DFT-PBEsol run on ZrO2, polar orthorhombic phase (Pca21), (111) film at +1% biaxial strain, single domain, axis 1 the long one and 3 along the polarization as counted from fluorite (remark: not checked against measurements) finished: C11 = 337 GPa, C22 = 369 GPa, C33 = 361 GPa, C23 = 120 GPa, C13 = 100 GPa, C12 = 129 GPa
PBEsol (partly with r2SCAN force constants) + T-matrix and Boltzmann transport run on C [Fd-3m], Ce on C's site, charge +2, no free-carrier scattering, 1e20 defects/cm³ (remark: the same calculation in r2SCAN missed its lab check on dopants that give free carriers; from a small supercell, whose images affect the defect strongly) finished: κL (300 K, defect mass perturbation only) = 513 W m-1 K-1, κL (300 K, defect IFC perturbation only) = 749 W m-1 K-1
r2SCAN + T-matrix and Boltzmann transport run on rutile SnO2 [P42/mnm], Ga on Sn's site, charge -1, no free-carrier scattering, 1e20 defects/cm³ (remark: this method missed its lab check on dopants that give free carriers; the defect's scattering is probably a little low) finished: average inverse phonon lifetime due to defects at 1.5 THz = 0.39 ns⁻¹, average inverse phonon lifetime due to defects at 2 THz = 1.2 ns⁻¹, average inverse phonon lifetime due to defects at 3 THz = 7.0 ns⁻¹, average inverse phonon lifetime due to defects at 4 THz = 28 ns⁻¹, average inverse phonon lifetime due to defects at 6 THz = 17 ns⁻¹, average inverse phonon lifetime due to defects at 8 THz = 26 ns⁻¹
r2SCAN+rVV10 run on one Sc atom on a free-standing h-BN monolayer with a four-atom vacancy (one N atom plus its three nearest neighbors removed) (remark: this method missed its lab check) finished: depth of the deepest binding site below the free-atom energy (positive if bound) = 12.19 eV, transition-state energy relative to the isolated atom, for passage through the sheet = -12.19 eV, energy at the most stable site relative to bulk Sc = -7.99 eV, transition-state energy for passing through the sheet, relative to bulk Sc = -7.99 eV, energy change from an adatom on the pristine sheet to the most stable site = -11.54 eV, energy at the through-sheet saddle point with respect to an adatom on the defect-free sheet = -11.54 eV
DFT-r2SCAN run on amorphous In-Ga-Zn oxide (In:Ga:Zn = 3:2:1), O atom (of a hydroxyl; neighbours Ga at 1.89 Å (which has 3 O), In at 2.13 Å (6 O); H at 1.008 Å; 1.01 Å from the defect) at an O vacancy holding two H (charge +2; as one H on metal and a hydroxyl; the missing O was bonded to 2 In, 1 Ga and 1 Zn; nearest metals Ga at 1.9 Å, Zn at 2.4 Å, In at 2.7 Å, In at 3.0 Å and In at 3.7 Å) (remark: not checked against measurements; a learned potential made the glass; without the cell's charged background, about 0.2 eV higher per unit of positive charge; with the core hole its sign may differ) finished: O 1s BE shift (initial state only) vs. mean O BE of the defect-free film = 0.96 eV, O 1s BE shift (initial state only, same atom, defective minus pristine) = 1.30 eV
LAK on r2SCAN geometries run on amorphous In-Ga-Zn oxide (In:Ga:Zn = 4:2:3), O atom (bonded to 2 In, 1 Ga and 1 Zn; 3.08 Å from the defect) at an O vacancy (charge 0; the missing O was bonded to 1 In, 1 Ga and 2 Zn; nearest metals Ga at 1.7 Å, Zn at 1.9 Å, Zn at 2.0 Å, In at 2.9 Å and Ga at 3.2 Å) (remark: such values missed their lab check; a learned potential made the glass; the sign means little, as η is near 1) finished: C_Q(¹⁷O) = -2.60 MHz
r2SCAN+rVV10 run on amorphous Al2O3 with 7.2 OH per nm², reaction InMe3 → InC2H6* + CH3* (InMe3 = trimethylindium), 1.11 nm² cell (remark: this method missed its lab check on barriers; includes a surface proton's move; one patch of a glass that a learned potential made; the slab has a lower form) finished: activation barrier from the adsorbed state = 0.37 eV
LAK on r2SCAN geometries run on amorphous In-Ga-Zn-O (In:Ga:Zn = 1:3:6), O atom (bonded to 1 Ga and 3 Zn; 3.67 Å from the defect) at an O vacancy (charge 0; the missing O was bonded to 1 Ga and 3 Zn; nearest metals Zn at 2.1 Å, Zn at 2.1 Å, Zn at 2.5 Å, Ga at 2.6 Å and Ga at 3.1 Å) (remark: such values missed their lab check; a learned potential made the glass) finished: C_Q(¹⁷O) = 2.67 MHz
B2GP-PLYP-D3(BJ)//ωB97X-D3(BJ) run on gas-phase dissociative ionization e⁻ + BMe2(OH2) → BMe2 + H2O⁺ + 2 e⁻ (remark: not checked against measurements) finished: reaction threshold energy from thermochemistry at 0 K = 12.62 eV
r2SCAN+rVV10 run on a regular Ge-O bond near the interface of GeO2 on Ge(001), 1.4 Å into the amorphous GeO2 from interface 1, total charge 0, reaction: Ge-O + HF → Ge-F + H-O (remark: one path at one site in one model; may include a change elsewhere in the stack; the bonds that change differ from those named; more than one step, with one saddle converged; the reactants have a lower arrangement; not checked against measurements) finished: forward energy barrier = 0.44 eV
DFT-HSE06 run on m-HfO2, Pd-on-Hf substitution, net spin 2 μB at charge +2 and 1 μB at charge +1 (remark: such energies were too low in their lab check) finished: vertical PL energy, conduction band electron captured by the defect at q = +2 = 4.54 eV
ωB97M-V//r2SCAN+rVV10 run on H-covered 4H-SiC(000-1), reaction SiHCl(g) + H* → SiH2Cl* (insertion in a surface bond) at a surface C atom, 0.98 nm² cell (remark: not checked against measurements) finished: E_ads before reaction (negative = bound) = -0.33 eV, energy change on going from the separated reactants to the product = -2.49 eV
DFT-HSE06 run on nitrogen incorporated in place of oxygen in an amorphous oxide of In, Ga and Zn in the atomic ratio 4:1:1, at an O site originally bonded to In at 2.04 Å, In at 2.09 Å, In at 2.12 Å (remark: a learned potential made the glass; not checked against measurements, and a related check on crystals missed; a single hole may be bound too weakly; one site in one model) finished: (0/+1) CTL below the CBM = 0.56 eV, (-1/0) CTL below the CBM = 0.10 eV, (0/+1) CTL above the VBM = 1.71 eV, (-1/0) CTL above the VBM = 2.18 eV
BEEF-vdW on rev-vdW-DF2 geometries run on bare TiN(100), ordered monolayer of the thiol C12H26S (R-SH → RS* + ½ H2, R = dodecyl), 4.48 molecules per nm², 2 per cell (remark: this kind of calculation missed its lab check; such changes were mostly too negative) finished: ΔΦ = 1.02 eV
r2SCAN + Boltzmann transport with a constant mean free path run on LaRu2Al2B [No. 123], r2SCAN structure (remark: not checked against measurements) finished: transverse orbital magnetoresistance Δρ/ρ at Bλ = 100 T nm (averaged over three axes) = 1.6 %, transverse orbital magnetoresistance Δρ/ρ at Bλ = 1000 T nm (averaged over three axes) = 58 %, longitudinal orbital magnetoresistance Δρ/ρ at Bℓ = 100 T nm, averaged over three axes = 0.49 %, longitudinal orbital magnetoresistance Δρ/ρ at Bℓ = 1000 T nm, averaged over three axes = 13 %
rev-vdW-DF2 run on Cl–H bond scission in adsorbed HCl on Rh(111) with a Cl precoverage of 4.0 × 10^14 cm⁻², 1.01 nm² cell (remark: this method missed its lab check on clean surfaces' barriers; the saddle is mainly another motion than the bond's breaking) finished: reverse barrier height, Eb,rev, from products at infinite separation on the surface = 1.02 eV
RPBE + harmonic transition-state theory on rescaled rev-vdW-DF2 geometries and vibrations run on outward diffusion of H at the Cu(111) surface, the most weakly bound atom of an adsorbed layer of 9.9 H atoms/nm² (5 per cell), with the others left on the surface, from its most stable site up to 2.15 Å deep to that on the surface, no tunneling (remark: not checked against measurements; the saddle leads to a state with another adatom moved) finished: log₁₀[k(200 °C)/s⁻¹] = 10.2, log₁₀[k(300 °C)/s⁻¹] = 10.7, log₁₀[k(400 °C)/s⁻¹] = 11.0
DFT-PBEsol run on Mg on the Si sublattice at the (011) twin in C54 TiSi2, 0.88 solute atoms per nm², with a the shortest axis and c the longest (remark: not checked against measurements; the solute's site lies off the boundary plane) finished: ΔE_seg, most stable site, referenced to the like site in bulk TiSi2 (negative for binding) = -0.01 eV
harmonic transition-state theory on optB88-vdW//rev-vdW-DF2 run on bond scission of adsorbed CH2CH2OH that gives CH2CHOH* and H* on cobalt (0001) (remark: the same calculation in rev-vdW-DF2 missed its lab check on barriers) finished: log10 of the forward rate constant in s⁻¹ at 200 °C = 9.0, log10 of the forward rate constant in s⁻¹ at 300 °C = 9.6, log10 of the forward rate constant in s⁻¹ at 400 °C = 10.1, log10 of the reverse rate constant in s⁻¹ at 300 °C, per site at unit coverages = 6.3
harmonic transition-state theory on RPBE//rev-vdW-DF2 run on reaction RuCp2* + H* → Ru(Cp)* + CpH* on Ru(10-15) (remark: only an estimate, as no saddle converged) finished: 200 °C forward rate constant per site at unit coverages, log10(k/s⁻¹) = 1.3, 300 °C forward rate constant per site at unit coverages, log10(k/s⁻¹) = 3.5, 400 °C forward rate constant per site at unit coverages, log10(k/s⁻¹) = 5.0, log10 of the reverse rate constant in s⁻¹ at 300 °C, per site at unit coverages = -10.4
ωB97X-D3(BJ) run on gaseous SeF2, name: selenium difluoride finished: Hirshfeld partial charge on selenium = 0.32 e, Hirshfeld charge on each F atom = -0.16 e
RPBE ΔSCF on r2SCAN+rVV10 geometries run on clean Mo(110) surface, surface Mo atom (bonded to 10 Mo, and to In of the adsorbate; level with the adsorbate-free surface's top heavy atom; one of 4 alike) beside reacted InMe3 (split into CH3In (on Mo) and 2 × CH3 (on Mo)), coverage 0.89 per nm² (remark: its lab check passed, but had no case like this; other products may be lower) finished: binding energy Eb of the molybdenum 3d5/2 level with respect to the Fermi energy after calibration to one experimental line = 227.56 eV, EB(Mo 3d5/2) − EB(substrate Mo 3d5/2) = -0.34 eV
r2SCAN+rVV10 run on Ti-doped t-ZrO2 (P42/nmc, 6.25% Ti on cation sites), clamped to the polar phase's (111) plane at +2% biaxial strain, in its own lowest orientation, one quasi-random Zr30Ti2O64 cell (remark: not checked against measurements) finished: min(apc, bpc, cpc) = 5.083 Å, intermediate axis length of the pseudocubic unit cell = 5.103 Å, largest of the three pseudocubic cell lengths = 5.253 Å
DFT-r2SCAN run on amorphous Ta36Si14N50 (a-Ta36Si14N50), without spin, neighbours within 0.45 Å of the summed covalent radii (remark: a learned potential made the glass) finished: average N–Si bond length = 1.76 Å, average Si-Si distance = 2.46 Å, average N–Ta bond length = 2.16 Å, average Si–Ta bond length = 2.83 Å, average Ta-Ta distance = 3.23 Å